compound; space group; system; method; remark; result
cubic trinickel silicide (Ni3Si); Pm-3m; Ga dissolved, rich limits from the elemental reference phases or the onset of spontaneous vacancy formation, neglecting secondary compound phases; RPBE on r2SCAN geometries; "the same calculation in r2SCAN missed its lab check; this route is in doubt"; "activation energy for Ni-vacancy-mediated diffusion at equilibrium under Ni-rich conditions, referenced to the most stable site 3.46 eV; equilibrium activation energy Q for diffusion via Ni vacancies in the Si-rich limit, measured from its lowest-energy site 1.54 eV"
Ni2Al3; P-3m1; dissolved Au, rich limits set by the pure elements or spontaneous vacancies, ignoring other compounds; optB86b-vdW on r2SCAN geometries; "the same calculation in r2SCAN missed its lab check; this route is in doubt"; "activation energy for Ni-vacancy-mediated diffusion at equilibrium under Ni-rich conditions, referenced to the most stable site 5.23 eV; equilibrium activation energy Q for diffusion via Al vacancies in the Ni-rich limit, measured from its lowest-energy site 2.70 eV; equilibrium activation energy Q for diffusion via Ni vacancies in the Al-rich limit, measured from its lowest-energy site 2.93 eV; activation energy for Al-vacancy-mediated diffusion at equilibrium under Al-rich conditions, referenced to the most stable site 5.54 eV"